Computed values

GGA-PBEsol gives wurtzite AlN co-doped with 25% Mg and 25% Zr on the cation sublattice, with the dopants forming complete columns along the c axis (no external stress, supercell composition Al$_{24}$Mg$_{12}$Zr$_{12}$N$_{48}$, one polar domain) (remark: not checked against measurements) an elastic stiffness C$_{11}$ of 268 GPa, an elastic stiffness C$_{12}$ of 142 GPa, an elastic stiffness C$_{13}$ of 117 GPa, an elastic stiffness C$_{33}$ of 182 GPa and an elastic stiffness C$_{44}$ of 95 GPa.
LAK on r2SCAN+rVV10 geometries gives 2H-MoSe2 (P63/mmc) with N on 2.08% of the Se sites (6.7×10²⁰ cm⁻³) (bulk layered crystal, periodic array of neutral dopants, at the undoped r2SCAN+rVV10 lattice, no spin-orbit coupling) (remark: not checked against measurements; its carriers are neither clearly free nor bound; the valence band edge is ill-defined) a doping-induced energy shift of the lowest VBM sublevel, minority spin of -0.389 eV, a host VBM character of the lowest VBM-derived minority-spin level of 32 %, a shift of the second-lowest minority-spin VBM-derived level upon doping of 0.278 eV and a minority-spin spectral weight of the second-lowest VBM sublevel of 63 %.
r2SCAN+rVV10 predicts that wurtzite AlN doped with 4.17% Cr on the cation sites (stress-free, one Al$_{46}$Cr$_{2}$N$_{48}$ SQS, homogeneous ferroelectric reversal along the path through the layered-hexagonal nonpolar reference) (remark: this method missed its lab check; real films switch at far lower fields) has an E$_{c}$,int from the path's maximum slope, forward direction of 27.8 MV/cm and an intrinsic coercive field from max. dE/dP along the path, backward switching of 27.6 MV/cm.
scalar-relativistic ωB97M-V predicts that a free pair of neutral argon and vanadium atoms (lowest state found, referenced to the free atoms) (remark: not checked against measurements) has an interaction energy at a separation of 1.8 Å of 3.556 eV, an interaction energy at a separation of 2 Å of 1.561 eV, an interaction energy at a separation of 2.2 Å of 0.734 eV, an interaction energy at a separation of 2.4 Å of 0.407 eV, an interaction energy at a separation of 2.6 Å of 0.270 eV and an interaction energy at a separation of 2.8 Å of 0.195 eV.
ωB97M-V//ωB97X-D3(BJ) predicts that the fragmentation of gaseous CFBr$_{2}$⁺ to CFBr⁺ and a neutral Br atom (remark: not checked against measurements) has a dissociation energy at 0 K of 3.72 eV.
RPBE + Boltzmann transport gives CaAg$_{2}$Ge$_{2}$ (#139) (remark: the same calculation in r2SCAN missed its lab check) an a-axis phonon-limited resistivity at 295 K of 18.2 μΩ·cm, a ρ$_{ph}$ along the c axis at 295 K of 9.01 μΩ·cm and an orientationally averaged phonon-limited resistivity at 295 K of 13.6 μΩ·cm.
G0W0@r2SCAN + r2SCAN+rVV10 relaxation energies predicts that an interstitial Cl atom in α-arsenic selenide (remark: a lower state may be missing; not converged with the cell's size; not checked against measurements) has an E(1+/1-) - E$_{VBM}$ of 0.82 eV.
RPBE predicts that the hop of a single Nb impurity into an adjacent Ta vacancy in Ta (tantalum metal) (#229) (jump vector (0.5, 0.5, 0.5) in fractional coordinates, jump length 2.86 Å) (remark: not checked against measurements) has a migration energy E$_{m}$ of 0.57 eV.